When RuPt2Ni2Al5 in P4mm is calculated with HISS, the D(E) averaged from about 0.4 eV below to about 0.4 eV above E_F is 0.242 states/eV per atom.
When Y3Au3Ag3In2Ga in Imm2 is calculated with hybrid DFT (HSE06), the heat of formation is -0.59 eV atom⁻¹.
We ran DFT (r2SCAN) on a neutral F vacancy (site 2 of 3) in CuGeF6 in P-1 (32-atom cell) and found that its net spin magnetic moment per cell is 3 μB and its largest local magnetic moment (spin contribution) is 0.695 μB.
We ran HSE12 on Mg2SeTe in R3m and found that its theoretical E_g is 2.86 eV.
When Sb-site Al in Sb2Se2Te in R-3m (1 in 26) is calculated with DFT (r2SCAN), the theoretical largest energy gap near the Fermi level is 0.676 eV and the theoretical HOMO-LUMO gap is 0.676 eV.
When Sc3AlO6 in Cmc2_1 is calculated with hybrid DFT (HSE06), the theoretical largest energy gap near the Fermi level is 6.024 eV and the theoretical HOMO-LUMO gap is 6.024 eV.
When the Ca4YSe5(001) surface in I4/mmm (14.6 Å film) is calculated with hybrid DFT (HSE06), the vacuum work function is 2.29 eV.
When undoped GeS2 (phase not stated) is measured, the band gap is 3.4 eV. We ran evGW0@r2SCAN on Pb substituting for Ge in GeS2 in P42/nmc (1 in 18) and found that its theoretical largest energy gap near the Fermi level is 2.058 eV and its theoretical HOMO-LUMO gap is 2.058 eV.
We ran r2SCAN+SOC on the neutral B interstitial in Ta3W2Mo3 in R-3m (32-atom cell, from the pure elements) (remark: doubtful: it includes the strain energy of another functional's geometry) and found that its ΔE_f is 1.23 eV.
When MnNi3 (Cu3Au(L1_2) type, ordered, Pm-3m) is measured, the saturation moment per atom is 1.1 μB (extrapolated to 0 K, highest reported value). When MnNi3 in I4/mmm is calculated with BEEF-vdW (remark: not the ground state), the magnetic moment per atom is 1.15 μB per atom.
When P substituting for Se in Cd2HgS2Se in Imm2 (1 in 5) is calculated with DFT (LDA) (remark: doubtful: the moment doesn't fit the electron count, so bands are partly filled on this k-mesh), the theoretical HOMO-LUMO gap is 0.000 eV.
When YSc2Zn in P4/mmm is calculated with DFT (PBEsol), the D(E) averaged from about 0.4 eV below to about 0.4 eV above E_F is 1.264 states/eV per atom.